First-principles data

Task: estimate the r2SCAN molecular dynamics result for the recoil ejection of Cl from the surface of β-Si3N4(0001) with 6.0 NH2 and 6.0 NH per nm², then modified (NH2 replaced by Cl: 0.7 per nm²) (Cl atom 0.48 Å below the topmost atom, with 1 Cl-Si bond to the surface, recoil along the outward surface normal, 1.50 nm² cell, 0 K) (remark: not checked against measurements; the fragment may still share charge with the slab where its flight was stopped).
Answer: estimated asymptotic outward kinetic energy of Cl for an initial recoil energy of 6.45 eV 0.26 eV

Q: What does r2SCAN molecular dynamics give for the recoil ejection of Cl from the surface of Si(100)-(2×1), with one H on each dimer atom, then modified (added HCl: 0.8 per nm²) (kick along the outward normal to the Cl atom, which has 1 Cl-Si bond to the surface and is outermost, 1.18 nm² cell at 0 K) (remark: not checked against measurements)?
A: The estimated asymptotic outward kinetic energy of Cl for an initial recoil energy of 5.014 eV is 0.13 eV and the estimated asymptotic outward kinetic energy of Cl for an initial recoil energy of 6.09 eV is 1.44 eV.

Task: estimate the r2SCAN molecular dynamics result for the recoil ejection of Cl from the surface of chlorinated monoclinic HfO2(-111), with 2.3 terminal Cl and 6.9 bridging Cl per nm² (kick along the outward normal to the Cl atom, which has 1 Cl-Hf bond to the surface and is outermost, 1.31 nm² cell at 0 K) (remark: not checked against measurements).
Answer: estimated asymptotic outward kinetic energy of Cl for an initial recoil energy of 5.472 eV 0.26 eV and estimated asymptotic outward kinetic energy of Cl for an initial recoil energy of 7.688 eV 2.38 eV